| formula | system | theory | remark | static-lattice sublimation energy [kJ mol⁻¹] | sublimation enthalpy at 298 K from the static energy with a −2RT correction [kJ mol⁻¹] |
|---|---|---|---|---|---|
| sublimation 2 Al(C7H18N2)H3(s) → Al2C14H42N4(g) (C7H18N2 has SMILES CN(C)CCCN(C)C) | chain structure, space group Pbca, 8 formula units per primitive cell | rev-vdW-DF2 | this method missed its lab check on differences between like compounds; this functional's sublimation energies depend on the pseudopotentials | 175.0 | 170.0 |